Simulation summary

Task: estimate the r²SCAN+rVV10 result for an otherwise bare In2O3(111) slab in the bixbyite structure carrying 0.6 adsorbed HBr per nm² (surface unit cell of 1.78 nm²) (remark: from a provisional projection).
Answer: mean ICOHP of the intact back bonds to In before the modification (surface O bonded to 1 H of the added atoms) -4.13 eV and mean ICOHP of the intact back bonds to In after the modification (surface O bonded to 1 H of the added atoms) -2.62 eV

Task: estimate the transition-state theory on rev-vdW-DF2//r²SCAN+rVV10 result for the reaction AlMe2(OiPr) → AlMe(OiPr)* + Me* (AlMe2(OiPr) = isopropoxodimethylaluminium) at a full inhibitor layer of acetic acid (bound by AcOH → C2H3O2* + ½ H2; 7.4 per nm²), less one molecule per cell, on clean (110) surface of tungsten (in-plane cell area 1.48 nm², pressure of the gas 10 Pa) (remark: not checked against measurements; from a constrained structure, not a true saddle; the inhibitors move aside, over an unknown barrier; with estimated vibrations).
Answer: log10 of the net rate per site in s⁻¹, ignoring competing reactions (150 °C) -19.9, log10 of the net rate per site in s⁻¹, ignoring competing reactions (250 °C) -16.6 and log10 of the net rate per site in s⁻¹, ignoring competing reactions (350 °C) -14.4

Task: estimate the HSE06+D3(BJ)//r²SCAN+rVV10 result for a 6-atom Al cluster on bare monoclinic HfO2(-111) (lowest form found, unreacted with the surface) (remark: the same calculation in r2SCAN+rVV10 missed its lab check).
Answer: binding energy per atom against free atoms (positive if bound) 3.03 eV and energy to split into adsorbed clusters of 4 and 2 atoms 1.67 eV

Q: What does LC-ωPBE-D3(BJ)/SMD//B3LYP-D4 with no outer waters give for the aqueous conversion of C10H17N2O8⁺ (singlet, protonated at amine N ×2 and carboxyl O ×3) to C10H17N2O8⁺ (singlet, protonated at amine N and carboxyl O ×4) (ligand, in any protonation state: ethylenediaminetetraacetate) (remark: not checked against measurements)?
A: The standard Gibbs energy change at 25 °C is -0.8 kJ/mol.

Q: What does DFT-r2SCAN give for Ti on Zn's site in wurtzite ZnO (P63mc) (charge +2)?
A: The Bader charge of O (mean over 4 atoms 1.8 Å from the defect's centre) is -1.23 e, the Bader charge of O (one atom 3.2 Å from the defect's centre) is -1.28 e and the Bader charge of Zn (mean over 11 atoms 3.3 Å from the defect's centre) is 1.28 e.

Q: What does PBEsol on HSE06 geometries give for Sn on Al's site in alpha-Al2O3 (R-3c) (charge 0, spin 1/2, about C3 symmetry, nucleus: Al with 6 O at 1.82 to 1.99 Å, 3.19 Å from the atom with the most spin, mean of 3 alike) (remark: this charge is never the stable one)?
A: The quadrupole coupling eQVzz/h of ²⁷Al is -3.44 MHz and the net spin on the atom (in its Voronoi cell) is 0.001 electrons.

Q: What does DFT-PBEsol give for B at the Al position (B_Al) in zinc-blende aluminum antimonide (charge state q = 0)?
A: The distance from B to Sb (the 4 nearest Sb) is 2.36 Å and the stretching force constant between B and Sb (the 4 nearest Sb) is 4.3 eV/Å².

Task: estimate the r²SCAN+rVV10 result for the etch step (*O)2(*S)SiF + HCl(g) → (*O)2SiClF + *SH (HCl breaking the Si-S back bond; S in place of one of the site's O neighbours) on α-cristobalite SiO2(101) slab terminated by 4.9 single Si–OH groups per nm² of surface (1.63 nm² supercell) (remark: charges from the smooth valence density).
Answer: Bader charge of the reacting Si atom at the transition state 3.12 e, Bader charge of the reacting S atom at the transition state -0.84 e, Bader charge of the reacting Cl atom at the transition state -0.72 e and Bader charge of the reacting H atom at the transition state 0.18 e

Q: What does r²SCAN+rVV10//rev-vdW-DF2 give for the reaction 3 RhCp(CO)2(g) + 4 SiH3N(CH3)2(g) → Rh3Si4(s) + 3 CpH(g) + 4 CH3NCH2(g) + 6 CO(g) + 13/2 H2(g) (remark: this method missed its lab check, putting depositions too far uphill)?
A: The electronic reaction energy is 5.04 eV, the reaction free energy with each gas at 1 bar (200 °C) is -3.68 eV, the reaction free energy with each gas at 1 bar (300 °C) is -5.27 eV and the reaction free energy with each gas at 1 bar (400 °C) is -6.86 eV.

Q: What does ωB97M-V//ωB97X-D3(BJ) give for gaseous HfF4 (name: hafnium tetrafluoride)?
A: The Hf 5d share of the extra electron's orbital in the relaxed anion is 49 %, the Hf 6s share of the extra electron's orbital in the relaxed anion is 42 %, the share of the extra electron's orbital in the relaxed anion that lies outside the free atoms' occupied shells is 5 % and the root-mean-square radius of the extra electron's orbital in the relaxed anion is 1.9 Å.

Task: estimate the optB88-vdW//rev-vdW-DF2 result for the dissociation of adsorbed Zn(N(CH3)2) into Zn* and N(CH3)2* on Mo(110) (remark: the same calculation in rev-vdW-DF2 missed its lab check; the saddle has no imaginary mode on a rigid slab; the barrier may be too low, as DFT didn't follow the whole path).
Answer: activation barrier from the adsorbed reactant 0.03 eV

Q: What does r²SCAN+rVV10 give for Al–Ce co-doped polar o-phase HfO2 (Pca2_1) with Al on 6.25% and Ce on 3.12% of cation sites, compensated by vacancies on 1.56% of O sites (zero pressure, single Hf29Al2CeO63 SQS realization, uniform (no nucleation or domain walls) switching via Pbcm with through-plane O displacement past the cations) (remark: includes an atom's hop to another site)?
A: The mean travel of the anions relative to the cations is 0.779 Å and the effective charge of an anion over its travel is -2.03 e.

Q: What does LAK on r²SCAN geometries give for an O atom (bonded to 2 In and 1 Ga; 3.19 Å from the defect) at an O vacancy holding one H (charge -1; as H on metal; the missing O was bonded to 2 In and 1 Ga; nearest metals In at 1.4 Å, In at 1.9 Å, Ga at 2.2 Å, In at 3.4 Å and In at 3.4 Å) in amorphous In-Ga mixed oxide with a molar In-to-Ga ratio of 2:1 (remark: such values missed their lab check; a learned potential made the glass; metals trap two of the electrons, and in HSE06 such forms are almost never as stable as charge +1)?
A: The quadrupole coupling C_Q of ¹⁷O is 3.64 MHz.

Task: estimate the RPBE on rescaled r²SCAN geometries result for cleavage through a sheet of P on Ru sites in the (0001) plane of Ru (P63/mmc) (3.95 P per nm² or 1 per 4 primitive cells of the plane, neutral cell, cut between atomic planes 2.13 Å apart) (remark: not checked against measurements).
Answer: change in the rigid work of separation per P atom (from the pure crystal's) -1.68 eV, peak traction (in rigid separation, estimated at r2SCAN's peak opening) 29.0 GPa and relative change in the peak traction (from the pure crystal's, estimated at r2SCAN's peak opening) -17.1 %

Task: estimate the r²SCAN+rVV10 result for the reaction Si-H* + SiMe3(OEt) → Si-SiMe3* + EtOH (ligand exchange on a hydrogen-ended surface) on H-terminated Si(100)-(2×1) with one H per dimer atom (surface cell area 1.18 nm²) (remark: not checked against measurements).
Answer: adsorption energy before reaction (negative if bound) -0.38 eV, reaction energy (from the separated reactants to the separated products) 0.70 eV, reaction energy (from the separated reactants to the adsorbed products, before desorption) 0.34 eV and desorption energy of the gaseous product 0.36 eV

Q: What does HSE06+D3(BJ)//r²SCAN+rVV10 give for an adsorbed iron cluster of 4 atoms on single-layer WSe2 (lowest-energy geometry found, no chemical reaction with the support) (remark: the same calculation in r2SCAN+rVV10 missed its lab check; rests on an intact structure that is metastable against reacting with the surface)?
A: The energy to split into adsorbed clusters of 2 and 2 atoms is 1.85 eV.